crystal & case & method & remark & IR intensity loss per cell (equivalent single line of the same peak height) [km/mol] \\
\hline
α-cristobalite SiO$_{2}$(101) surface with 4.9 single silanol groups per nm² & loss peak (mostly the O-H stretch of weakly hydrogen-bonded OH bonded to Si; the lower in wavenumber of 2 such) in the infrared difference spectrum (after less before, reacting groups only, field normal to the surface, 20 cm-1 line width) of the step O-H* + HfCp2Cl2 → O-Hf(C5H5)2Cl* + HCl, cell area 1.6 nm² & r²SCAN+rVV10 & not checked against measurements; the product may have lower forms & 67 \\